{"compound": "silicon (100)-(2×1) with a single chlorine on each dimer atom", "system": "etch step (*Si)2(*SiCl)Si• + F2(g) → (*Si)2(*SiCl)SiF + F(g) (the dangling bond taking F from F2), 1.18 nm² cell", "method": "HSE06-D3(BJ)//r²SCAN+rVV10", "remark": "this method missed its lab check on barriers; its electronic state is in doubt; no saddle was found; other bonds change too; semilocal DFT tends to lower or remove radicals' barriers", "overall activation energy with desorption included, taken as the largest climb from any state to a later one [eV]": 3.32}
{"compound": "initially bare anatase TiO₂(101) surface at an adsorbed HF coverage of 3.4 nm⁻²", "system": "1.16 nm² cell", "method": "rev-vdW-DF2//r²SCAN+rVV10", "remark": "a rebuilt layer, which a real surface needn't reach", "surface-modification-induced change in vacuum level relative to the electrostatic potential at the slab center [eV]": 0.11}
{"compound": "otherwise clean Si0.25Ge0.75(001)-2×1, strained to the lattice of Si (−3.0%)", "system": "reaction Cl* + H* → HCl(g) (recombinative desorption) at neighbouring atoms of two dimers in one row (Si-Cl and Si-H), 2.36 nm² cell", "method": "rev-vdW-DF2//r²SCAN+rVV10", "remark": "not checked against measurements; a state with two lone dangling bonds may have a lower, spin-polarized form; one random arrangement of the alloy", "energy of reaction to the separated products [eV]": 2.36, "reaction energy to the adsorbed products, before desorption [eV]": 2.02, "desorption energy of the gas-phase product [eV]": 0.34}
{"compound": "CuAu-I ordered InGaAs2", "space_group": "P-4m2", "system": "Si on In's site next to a vacancy of Ga, an ordered alloy, in its lowest form at each charge", "method": "HSEsol", "remark": "not checked against measurements", "(−/2−) double acceptor level above the valence band [eV]": 0.34, "shift per unit pressure of the (-1/-2) defect level measured from the valence band edge, ET − EV [meV/GPa]": -1, "pressure dependence of the (-1/-2) level depth below EC, d(EC − ET)/dP [meV/GPa]": 97}
{"compound": "gaseous Cu(acac)(CO)", "system": "name: (acetylacetonato)(carbonyl)copper", "method": "PBE0-D3(BJ)//ωB97X-D3(BJ)", "remark": "not checked against measurements; the ion is at best metastable", "electron affinity E(optimized neutral) − E(optimized anion) [eV]": 0.07, "anion vertical electron detachment energy (VEDE) [eV]": 0.51}
{"compound": "Li_i in amorphous Al₂O₃", "system": "charge +1, Fermi level at mid-gap, mean over cells' lowest sites", "method": "HSE06 on r²SCAN geometries", "remark": "not checked against measurements; a learned potential made the glass", "E_sol (ref. free Li atom) [eV]": -3.93}
{"compound": "surface reaction HCHO_ads → CH₂_ads + O_ads on CoSi(100), Co/Si termination", "method": "rev-vdW-DF2", "length of the breaking C-O bond in the transition state [angstrom]": 1.97, "TS imaginary mode frequency with a frozen slab (absolute value) [cm⁻¹]": 371, "total net Bader charge of the adsorbed species in the TS geometry [e]": -1.30, "ZPE correction to Ea,fwd [eV]": -0.03}
{"compound": "removal of one iodine atom from an isolated ZrI₂ molecule to leave ZrI", "method": "CCSD(T)//ωB97X-D3(BJ)", "remark": "not checked against measurements; a ground state's spin is unsure", "BDE at 0 K [eV]": 3.96}
{"compound": "transition state 3 of the SiF₃-SnH₃ + HF₂⁻ reaction in water (Si–Sn scission pathway, cluster model of SiGeSn)", "system": "3 further explicit waters, etchant at 1 mol/L, associative path; at this point: Si-Sn breaks", "method": "B3LYP-D4/C-PCM", "Si–Sn distance to the leaving group [angstrom]": 3.454, "magnitude of the imaginary wavenumber [cm⁻¹]": 36}
{"compound": "bare TiN(100)", "system": "tricarbonyl(trimethylenemethane)ruthenium adsorbed on a full inhibitor layer of N,N-dimethylaniline (bound by PhNMe2 → C8H10N* + ½ H2; 2.2 per nm²), 1.78 nm² cell", "method": "r²SCAN+rVV10", "remark": "its electronic state is in doubt", "shortest H···H distance between the molecule and an inhibitor [angstrom]": 2.21, "precursor Ru height above the top non-hydrogen atom of the undisturbed layer [angstrom]": 2.5, "net Bader charge on the adsorbed molecule [e]": -0.02}
{"compound": "loss of one O atom from adsorbed MoO₂Br to the Mo(321) surface, leaving MoOBr* and O*", "method": "rev-vdW-DF2", "remark": "this method missed its lab check; no saddle was found on the path", "barrier along the proposed path, relative to the adsorbed reactant [eV]": 0.56}
{"compound": "gaseous Rh(CO)2(NO)", "system": "name: dicarbonyl(nitrosyl)rhodium", "method": "PBE0-D3(BJ)//ωB97X-D3(BJ)", "remark": "not checked against measurements", "vertical IP [eV]": 8.74, "adiabatic ionisation potential (AIP) [eV]": 8.17, "E(neutral) − E(anion) with both at the neutral equilibrium geometry [eV]": 1.70, "electron affinity E(optimized neutral) − E(optimized anion) [eV]": 2.01, "anion vertical electron detachment energy (VEDE) [eV]": 2.27}